## MgO, $\mathrm{As_{Mg}}$ center, q = +1, n$_{def}$ = 1 × 10²⁰ cm⁻³, no scattering by free carriers
HSE06 (partly with r2SCAN force constants) + T-matrix and Boltzmann transport results
remark: the same calculation in r2SCAN missed its lab check on dopants that give free carriers; the defect's scattering is probably a little low
phonon thermal conductivity at 200 K: 65.6 W m-1 K-1
phonon thermal conductivity at 400 K: 33.6 W m-1 K-1
phonon thermal conductivity at 600 K: 21.9 W m-1 K-1

## Si, $\mathrm{B_{Si}}$-$\mathrm{V_{Si}}$ associate, charge +1, atom: Si with 1 B at 2.04 Å and 3 Si at 2.38 to 2.39 Å, 2.0 Å from the defect
PBEsol ΔSCF on r2SCAN geometries results
remark: such values missed their lab check; one k-point can split like atoms by about 0.3 eV; the frozen core may make Si's shifts 10 to 20% too large
Si 2p core-level shift (CLS) referenced to the ideal bulk crystal: 0.20 eV